First-principles data

gaseous GeCl2(dmp), name: dichloro(3-dimethylaminopropyl)germanium by ωB97M-V//ωB97X-D3(BJ) (remark: not checked against measurements) => ionization energy (adiabatic) 5.33 eV
gaseous ZrCl3, name: zirconium trichloride by ωB97M-V//ωB97X-D3(BJ) (remark: not checked against measurements) => ionization energy (adiabatic) 7.89 eV, vertical electron affinity (VEA) 1.31 eV
gaseous OsCp2, name: bis(cyclopentadienyl)osmium by PBE0-D3(BJ)//ωB97X-D3(BJ) (remark: not checked against measurements) => ionization energy (adiabatic) 6.92 eV
gaseous Te(NEtMe), name: (ethylmethylamido)tellurium by ωB97M-V//ωB97X-D3(BJ) (remark: not checked against measurements; a ground state's spin is unsure; spin-contaminated) => ionization energy (adiabatic) 7.41 eV